First-principles data

| Crystal | Symmetry | System | Method | Result |
|---|---|---|---|---|
| sodium hexafluorotitanate | P-31m, no. 162 | neutral missing fluorine atom, simulation box of 27 atoms | GGA-PBEsol | total spin moment per cell 1 μB; largest local magnetic moment (spin contribution) 0.393 μB |
| PtAu2Cu4 | I4/mmm | - | r²SCAN | lattice parameter along the a axis 5.462 Å; c lattice constant 7.123 Å |
| Hf$_4$TiSSe$_9$ | Cm, no. 8 | two-dimensional (2D) nanosheet, 2-layer-thick film | LDA | IP 5.66 eV |
| Mg2HfPt3 | P-3m1 | (10-10) surface, 11.8 Å film | GGA-PBEsol | density of states N(E) averaged over approximately E$_F$ ± 0.2 eV 0.489 states/eV per atom |